First-principles data

At the DFT-r2SCAN level, Cd2Hg2S3Te (space group P3m1, No. 156) shows a mean atomic volume of 28.0 Å³/atom. At the PET-OMAD-S (machine-learned potential) level, ordered Sn0.25Si0.75 (space group P3m1, No. 156) shows a mean atomic volume of 23.3 Å³/atom.